Simulation summary

We ran r²SCAN with the coupling to phonons on N3YZr2 (space group I4/mmm) and found that its electronic heat capacity coefficient calculated with r2SCAN, after any correction for spin-orbit interaction is 6.01 mJ/(mol K²).
When RhGa3 (space group Cmcm) (spin-orbit: if heavy) is calculated with anisotropic Eliashberg theory in r²SCAN, the superconducting transition temperature from anisotropic Eliashberg theory in r2SCAN, including any correction for spin-orbit coupling is 1.7 K.
We ran r2SCAN meta-GGA on Be2O3Zn (space group Cmc2_1) and found that its computed band gap is 4.52 eV.
We ran Boltzmann equation in the hybrid HSE06 on BeCuO2 (space group P4_2/mmc) (temperature: 300) (remark: without scattering by spins) and found that its directionally averaged HSE06 κL at 300 K is 70.8 W/(m·K), its HSE06-BTE phonon thermal conductivity at 300 K, minimised over all directions is 43.98 W/(m·K) and its ratio of κL along the most conductive direction to that along the least conductive at 300 K (Boltzmann transport, HSE06) is 1.91.
When InNOZn (space group Pca2_1) is calculated with strained cells' stresses (r²SCAN), the longitudinal modulus used as AMSET input is 200 GPa.
We ran HSE06 hybrid DFT on CsTaO3 (space group R-3) and found that its computed band gap is 5.71 eV.
When rock-salt NbC (space group Fm-3m) (spin-orbit: if heavy) is calculated with linear response in r²SCAN, the EPC constant λ is 1.00. As measured, it has an electron–phonon coupling constant of 0.61.
We ran r2SCAN meta-GGA on Ca6FeN5 (space group Pbcm) and found that its mass per unit volume is 2.99 g/cc, its E_hull (compound itself excluded from the hull) is -14 meV/atom and its cohesive energy Ec is 4.38 eV per atom.
When Be3MnSe4 (space group I-42m) is calculated with r2SCAN meta-GGA, the shear modulus μ is 38 GPa and the E-modulus is 97 GPa.
We ran r²SCAN+rVV10 on In2O (indium suboxide) (space group P-3m1) and found that its heat of formation is -0.77 eV per atom.
We ran r²SCAN+U on O12Tl5V3 (space group Ia-3d) and found that its mean atomic volume is 15.4 Å³/atom.
We ran r2SCAN meta-GGA on Zr2Co2GeTe (space group R3m) and found that its mean atomic volume is 17.6 Å³/atom.
When SiC (space group R-3m) (temperature: 300) is calculated with Boltzmann equation in r²SCAN, the direction-averaged lattice contribution to the thermal conductivity at 300 K from Boltzmann transport theory at the r2SCAN level is 30.70 W/(m·K), the lowest principal lattice thermal conductivity at 300 K from the phonon Boltzmann equation with r2SCAN force constants is 21.93 W/(m·K), the lattice thermal conductivity anisotropy ratio κ_max/κ_min at 300 K (BTE, r2SCAN) is 2.20, the mean fractional phonon linewidth at T = 300 K from r²SCAN Boltzmann transport calculations is 2.25 % and the ratio of coherence conductivity κc to total lattice thermal conductivity κL at 300 K (BTE with the r2SCAN functional) is 0.46 %. When SiC (phase not stated) is measured, the thermal conductivity is 5 W/(cm K).
When Cu3GaHgSiTe8Zn2 (space group P222) is calculated with HSE06 hybrid DFT, the computed Eg^dir is 1.15 eV, the mass per unit volume is 6.01 g/cc and the E_hull (compound itself excluded from the hull) is 10 meV/atom.
When HfO3Zn (space group R-3c) is calculated with r²SCAN+rVV10, the mass per unit volume is 8.28 g/cc, the E_hull (compound itself excluded from the hull) is 80 meV/atom and the cohesive energy Ec is 6.29 eV per atom.
When CsH3Mg (space group Pmmn) is calculated with r2SCAN meta-GGA, the heat of formation is -0.34 eV per atom.
We ran r2SCAN meta-GGA on a H4NO3W(100) slab (space group P-4m2) and found that its surface energy is 0.79 J/m^2.
When Cd6Cu3In3S14Sn2 (space group P1) is calculated with r²SCAN+rVV10, the heat of formation is -0.65 eV per atom.
When InSiAsS (space group R3m) (carriers: electrons) is calculated with HSE06 without spin-orbit coupling, at 300 K, the electron density-of-states effective mass (HSE06 without spin-orbit coupling) is 1.76 m0.
We ran r2SCAN meta-GGA on ordered Sn0.2Si0.8 (space group Cmcm) and found that its shear modulus μ is 50 GPa and its E-modulus is 124 GPa.
We ran r2SCAN meta-GGA on an AlGaO3(010) slab (space group Pna2_1) and found that its surface energy is 1.67 J/m^2.
We ran r2SCAN meta-GGA on Mg6CuAg2In2Al (space group P4/mmm) and found that its shear modulus μ is 24 GPa and its E-modulus is 64 GPa.
When BHfRe2 (space group Cmcm) is calculated with r2SCAN meta-GGA, the incompressibility is 278 GPa.
When Ge2O5Sr (space group C2/c) is calculated with r2SCAN meta-GGA, the heat of formation is -2.25 eV per atom.